[v2-sregTM] rhombohedral SiGe₈C (R3m): calculated E_gap = 0.00 eV
[HSE12s] Fr3RbNa2BiAs (P3m1): calculated E_gap = 0.19 eV
[r2SCAN meta-GGA] orthorhombic KNaTa₂O₆ (Amm2): calculated E_gap = 2.68 eV
[r2SCAN meta-GGA] monoclinic NbRu₃O₈ (C2/m), at 20 GPa: calculated E_gap = 0.00 eV
[DFT (PBEsol)] tetragonal Ba₂LiAg₃Al₄ (P4̄m2): calculated E_gap = 0.00 eV
[DFT-LDA] Ag3BrI2 (Imm2): calculated E_gap = 0.89 eV
[r2SCAN meta-GGA] orthorhombic Mg₃ZnSeS₂Te (Pmm2), Pmm2 order with 57% unlike pairs: calculated E_gap = 1.90 eV
[HSE06 hybrid DFT] CaLaMn4As4 (P4/mmm): calculated E_gap = 0.00 eV
[HSE06 hybrid DFT] monoclinic Ba₂Ir₂Al₇Cd (P2/m): calculated E_gap = 0.00 eV
[r2SCAN meta-GGA] trigonal NiAuCu₃In (P3m1): calculated E_gap = 0.00 eV
[HSE12] orthorhombic Rh₅CuAl₆ (Cmmm): calculated E_gap = 0.00 eV
[r2SCAN+D3(BJ)] trigonal Ga₇AlSe₅S₃ (P3m1): calculated E_gap = 1.54 eV